Calculated properties

Cu2CdGeO4 (P-3m1, no. 164)
functional: PBE+D3(BJ)
remark: doubtful
mean distance from the Cu site to its 3 nearest neighbours: 2.047 Å

MgCuO2 (Cm)
functional: rev-vdW-DF2
mean distance from the Cu site to its 3 nearest neighbours: 1.991 Å

La2Cu2ZnSn (Pc, no. 7)
functional: GGA-PBEsol
mean distance from the Cu site to its 3 nearest neighbours: 2.525 Å